First-principles data

Within BEEF-vdW, a tungsten-for-vanadium substitution (W(V)) in V2Pd9Al in P4/mmm (1 of 8 replaced) (remark: doubtful: it includes the strain energy of another functional's geometry) is found to have a substitution energy of 0.81 eV.
Within DFT (PBEsol), Ru4Pt in P63/mmc is found to have a density of states within about 0.4 eV of the Fermi level of 0.926 states/eV per atom.